[Zn(C2H6O7P2)(H2O)4] = [Zn(C2H5O7P2)(H2O)4]⁻ + H⁺ in aqueous solution (ligand, in any protonation state: 1-hydroxyethane-1,1-diphosphonate) was studied in r2SCAN-D4/SMD//B3LYP-D4 with no outer waters and a literature proton hydration energy (remark: the same calculation in ωB97M-V/SMD missed its lab check; the method's mean absolute error on like measurements is 4.0 log units), where its acidity constant pK_a at 25 °C equals 3.7.

the first intermediate in the aqueous cleavage of the Si-N bond of Si(OH)3-NHSiH3 (a cluster model of silicon nitride) by water (helped by ethylenediamine) (3 further explicit waters, etchant at 1 mol/L, associative path; at this point: adduct) was studied in B3LYP-D4/C-PCM, where its Si–N distance to the leaving group equals 1.768 Å.

An O atom (of a hydroxyl; neighbours Zn at 1.94 Å (which has 4 O), Zn at 2.07 Å (3 O), Ga at 2.34 Å (5 O); H at 0.979 Å; 0.98 Å from the defect) at interstitial H (charge -1; as a hydroxyl; nearest metals Zn at 2.4 Å, Zn at 2.5 Å, Ga at 2.8 Å, Ga at 2.9 Å and Zn at 2.9 Å) in amorphous phase of In-Ga-Zn-O with 1:3:6 cation stoichiometry was studied in r2SCAN (remark: not checked against measurements; a learned potential made the glass; it may ionize in a larger cell; metals trap two of the electrons, and in HSE06 such forms are almost never as stable as charge +1; without the cell's charged background, about 0.2 eV higher per unit of positive charge; with the core hole its sign may differ), where its initial-state O 1s core-level binding energy shift relative to the O average in the defect-free film equals 0.33 eV and its O 1s BE shift (initial state only, same atom, defective minus pristine) equals 0.62 eV.

orthorhombic LaNi2AsN [Cmcm, orthorhombic] (r²SCAN geometry, a < c < b setting) was studied in r2SCAN+SOC, where its mean Fermi velocity v_F equals 2.94 ×10⁵ m/s.

Within PBEsol, AlN (wurtzite), Mg content 25% and Ta content 12.5% of cation sites (cell and ions relaxed to zero stress, single Al30Mg12Ta6N48 SQS cell) (remark: the same calculation in r2SCAN+rVV10 missed its lab check) is found to have an ε_∞,⊥ of 5.19 and an ε∞ (E ∥ c) of 5.63.

the gas-phase DI channel e⁻ + GeCl(NH2)3 → 2e⁻ + Ge(NH2)3⁺ + Cl was studied in ωB97M-V//ωB97X-D3(BJ) (remark: not checked against measurements), where its thermodynamic threshold energy at 0 K equals 10.30 eV.

Within PBE0-D3(BJ)//ωB97X-D3(BJ), the gas-phase dissociative electron attachment e⁻ + Zr(NEt2) → Zr⁻ + NEt2 (remark: not checked against measurements; a ground state's spin is unsure; an atom's spin-orbit lowering may be too small) is found to have a thermodynamic threshold energy at 0 K of 2.85 eV.

Within ωB97M-V//ωB97X-D3(BJ), the gas-phase DI channel e⁻ + CHFBrI → 2e⁻ + CFBrI⁺ + H is found to have a thermodynamic threshold energy at 0 K of 11.84 eV.

a Si dangling bond (backed by two Si and one O) with Sb in place of the Si near the interface of HfO2 on Si(001) (0.5 Å inside the Si from interface 1, where its top (001) surface meets HfO2) was studied in HISS (remark: one site in one model; the same calculation in HSE06 missed its lab check), where its defect level (0/-2) above E_V of silicon equals 1.41 eV.

NH2 adsorbed on Ru(0001) precovered with 5.9 NH per nm² (1.02 nm² cell) was studied in rev-vdW-DF2 (remark: the layer rearranges into a lower form than its reference), where its shortest interfacial N–Ru bond, adsorbate N to surface Ru equals 2.10 Å and its r(N–H) within the adsorbate equals 1.02 Å.

the non-polar Pbcn phase of HfO2 with 6.25% of the cations replaced by Sn (cell and ions relaxed to zero stress, single Hf30Sn2O64 SQS cell) was studied in r2SCAN+rVV10, where its effective coordination of Sn atoms equals 5.9, its d_mean(Sn), bond length equals 2.066 Å, its effective coordination of Hf atoms equals 5.9, its d_mean(Hf), bond length equals 2.081 Å, its effective coordination of O atoms equals 2.9 and its d_mean(O), bond length equals 2.080 Å.

Within optB88-vdW//rev-vdW-DF2, the decomposition SiHN(CH3)2* → SiN(CH3)2* + H* over Ni-terminated δ-Ni2Si(100), indexed with b < a < c (remark: the same calculation in rev-vdW-DF2 missed its lab check) is found to have an activation energy (E_a) relative to the adsorbed reactant state of 0.30 eV.

Within PBEsol, polar orthorhombic (Pca21) ZrO2 with Ni on 3.12% of the cation sites and compensating vacancies on 1.56% of the O sites (cell and ions relaxed to zero stress, single Zr31NiO63 SQS cell) (remark: not checked against measurements) is found to have a one third of the trace of the optical dielectric tensor of 5.52.

One impact of a neutral 5 eV F atom on bare monoclinic HfO2(-111) (incident along the normal, on a line that passes 0.80 Å from O 1.2 Å below the top and 1.59 Å from Hf 1.2 Å below the top, slab at 0 K, depths below the host's highest atom, negative above it) was studied in r2SCAN molecular dynamics (remark: the total energy wasn't well conserved; one trajectory, not a mean), where its E_kin of the slab at 59.1 fs equals 3.54 eV, its E_kin of the slab at 87.6 fs equals 1.73 eV, its E_kin of the slab at 114.6 fs equals 2.45 eV, its E_kin of the slab at 144.6 fs equals 3.01 eV, its E_kin of the slab at 210.6 fs equals 3.55 eV and its E_kin of the slab at 252.3 fs equals 4.19 eV.

Within transition-state theory on optB88-vdW//r2SCAN+rVV10, the reaction Ru(PhEt)(Et-chd·H)* + H2 → RuH(PhEt)* + Et-chd·H2 on OH-terminated amorphous TiO2 (4.1 groups/nm²) bearing O-Ru(PhEt)(Et-chd·H)* formed from Ru(PhEt)(Et-chd) and O-H* (lateral cell area 1.46 nm², under 10 Pa of gas) (remark: not checked against measurements; a higher saddle may lie on the way; a lower path may exist; one patch of a glass that a learned potential made; the precursor's own reaction is doubtful; the saddle may be that of another motion; with estimated vibrations) is found to have a log10 of the net rate per site in s⁻¹ at 150 °C, ignoring competing reactions of -10.2, a log10 of the net rate per site in s⁻¹ at 250 °C, ignoring competing reactions of -7.5, a log10 of the net rate per site in s⁻¹ at 350 °C, ignoring competing reactions of -5.7 and a log10 of the net rate per site in s⁻¹ at 450 °C, ignoring competing reactions of -4.3.

Substitutional Se in germanium-I was studied in r2SCAN with HSE06 band edges (remark: an unsure finite-size correction; spin-orbit coupling matters here, and is left out; this method missed its lab check), where its (+1/0) charge transition level above the VBM equals 0.52 eV and its donor ionization energy (+1/0) equals 0.24 eV. When Ge (Fd-3m) is measured, the defect level below the conduction band is 0.28 eV (for Se, 300 K, donor) and the defect level below the conduction band is 0.3 eV (for Se, donor).